When rhombohedral LiGeCl3 (#160) is calculated with r²SCAN+rVV10, the electron mass (in the ab plane) is 0.92 m_e and the electron mass (along c) is 1.4 m_e.
When monoclinic In2Ag2SiSe6 (#9) is calculated with r²SCAN+rVV10 shifted to the HSE06 gap, the refractive index at long wavelengths is 2.65, the electronic permittivity is 7.05, the refractive index at 589 nm is 2.92, the birefringence at long wavelengths is 0.052, the birefringence at 589 nm is 0.077 and the onset of direct absorption at 1 per μm is 1.73 eV.
When hexagonal ZrSe (zirconium selenide) (#194) is calculated with r²SCAN, the mean Bader charge (Zr) is 1.44 e and the mean Bader charge (Se) is -1.44 e.
We ran r²SCAN+U shifted to the HSE06 gap on monoclinic Sr4V4O11 (strontium vanadium oxide) (#6) and found that its refractive index at 589 nm (at 45° from a) is 2.49, its refractive index at 589 nm (at 44° from c) is 3.40 and its refractive index at 589 nm (along b) is 5.12.